Formula  Case  Method  Remark  Anisotropic component (A∥ − A_iso)/2 of the ⁹¹Zr hyperfine tensor [MHz]
monoclinic ZrO2  Si_Zr, charge +1, spin 1/2, about C1 symmetry, nucleus: Zr with 7 O at 2.04 to 2.30 Å, 3.51 Å from the atom with the most spin  PBEsol on HSE06 geometries  the isotropic part lacks core polarization  -0.44